First-principles data

[LAK on r²SCAN geometries] amorphous InGaZnO4 (cooled at 3 K/ps), O atom (bonded to 3 In and 1 Zn; 3.82 Å from the defect) at interstitial H (charge -1; as a hydroxyl; nearest metals In at 2.5 Å, Zn at 2.6 Å, In at 2.6 Å, Ga at 2.8 Å and Zn at 2.8 Å) (remark: such values missed their lab check; a learned potential made the glass; it may ionize in a larger cell; metals trap two of the electrons, and in HSE06 such forms are almost never as stable as charge +1): NQCC C_Q for ¹⁷O = 2.04 MHz